Computed values

The (001) facet of TiW2 in I4/mmm (14.2 Å film) was studied in hybrid DFT (HSE06), where its theoretical E_gap equals 0.0 eV.

Within mBEEF, Ta2RuN3 in P-62m is found to have a N(E) within ~0.2 eV of EF of 0.336 states/eV per atom.

Within MACE-MPA-0 (machine-learned potential), Si substituting for Te in BeTe in F-43m (1 in 27) is found to have a substitution energy E_sub of 2.6 eV.

CaTi2In3Ga in Fmm2 was studied in DFT (r2SCAN), where its average distance between In and its 11 nearest neighbours equals 3.070 Å.

A Cd_Ca center in monoclinic CaGe2O5 (25% Cd) was studied in DFT (r2SCAN), where its theoretical largest energy gap near the Fermi level equals 3.193 eV and its theoretical energy gap between occupied and unoccupied states equals 3.193 eV.

Within DFT-PBEsol, Mg2HgSe3 in Cc is found to have a bulk elastic modulus of 48 GPa.

Within r2SCAN+rVV10, a 2D sheet of WMo2S4Te2 in Cm (1 layer) is found to have a theoretical E_gap of 1.6 eV.

The (10-11) facet of VMo6 in R-3m (3.7 Å film) was studied in hybrid DFT (HSE06), where its theoretical E_gap equals 0.0 eV.

Within vdW-DF-C09, a Pt_Ti center in C54-titanium disilicide (1 in 12) is found to have a N(E) within ~0.4 eV of EF of 0.350 states/eV per atom.

Within SevenNet-l3i5 (machine-learned potential), a neutral Ga vacancy (12-fold site) in Rh2Ga5 in P-1 (28-atom cell, Rh-rich) is found to have a formation enthalpy of 0.0 eV.

Within hybrid DFT (HSE06), the (100) surface of Zr2TiO6 in P42/mnm (9.5 Å film) is found to have a surface energy γ of 1.0 J/m2.

Within DFT-PBEsol, the (10-11) facet of Li2BaCd2Ge2 in R-3m (7.8 Å film) is found to have a workfunction of 3.4 eV.

A Mn_Bi center (site 2 of 3) in Bi2Te in P-3m1 (1 in 24) was studied in LAK (remark: doubtful: the moment doesn't fit the electron count, so bands are partly filled on this k-mesh), where its net μ_spin per cell equals 4.445 μ_B and its largest single-site spin moment (m_max) equals 4.381 μ_B.

Within DFT (r2SCAN), the (010) facet of SrCa3Zn in Cm (8.2 Å film) is found to have a surface energy γ of 0.6 J/m2.

Within hybrid DFT (HSE06), the (101) facet of Cr3B2 in P4/mbm (7.6 Å film) is found to have a workfunction of 4.2 eV.

The (100) facet of CoCu5Al in I4mm (6.5 Å film) was studied in SevenNet-0 (machine-learned potential), where its surface energy γ equals 1.6 J/m2.

The (0001) facet of Ir2Pt in P-3m1 (20.0 Å film) was studied in DFT-PBEsol, where its surface energy γ equals 2.9 J/m2.

A Bi_Mg center (site 2 of 2) in Mg2ZnS3 in Cc (1 in 12) was studied in WC (remark: doubtful), where its theoretical largest energy gap near the Fermi level equals 1.302 eV.

Within r2SCAN+SOC, SrCa3Rh in P-1 is found to have a theoretical E_gap of 0.0 eV.

Within BLYP, Au substituting for Ni in Ta3Ni in Pm-3n (1 in 8) is found to have a N(E) within ~0.4 eV of EF of 1.046 states/eV per atom.

Y4Sc3 in I4/mmm was studied in DFT-PBEsol, where its average volume per atom equals 28 Å3/atom.

Within DFT (LDA), Ba3Ca in C2/m is found to have a N(E) within ~0.4 eV of EF of 1.443 states/eV per atom.

Within DFT (r2SCAN), the (010) facet of Zr2N2O in C2/m (4.3 Å film) is found to have a surface energy γ of 1.2 J/m2.

A neutral v_Hf center in Mg3Hf2TaN6 in C2/m (36-atom cell, from the pure elements) was studied in SOGGA (remark: doubtful: it includes the strain energy of another functional's geometry), where its formation enthalpy equals 6.3 eV.